Simulation summary

When a near-interfacial C_i defect in the SiO2-on-4H-SiC(1-100) structure (depth 0.6 Å in a-SiO2 from interface 2, q = +2: 1 C and 1 O neighbours, q = -2: 1 C and 2 Si neighbours) is calculated with TASK (remark: one site in one model; not converged with the cell's size; the same calculation in HSE06 missed its lab check), the effective correlation energy U (charge -1) is 0.40 eV.